Calculated properties

WOCl4 adsorbed on Ru(0001)-(2×2)-O with 0.25 ML O in hcp hollows, undissociated, 0.99 molecules/nm²
functional: r2SCAN+rVV10
remark: at best metastable, as a reacted form is lower in r2SCAN+rVV10
shortest bond from adsorbate Cl to surface Ru: 2.45 Å
shortest bond from adsorbate O to surface Ru: 2.20 Å
shortest bond from adsorbate W to surface O: 2.02 Å
largest change in W-Cl bond length on adsorption: 0.333 Å
largest change in W-O bond length on adsorption: 0.074 Å